Computed values

Formula; Space group; Theory; Remark; Energy of mixing from PbSe2 and PbS2 in the Pnnm structure [meV/atom]
Pb2Se3S; Pm; SG4; doubtful: the cell and its end members may not have kept one structure; -0.660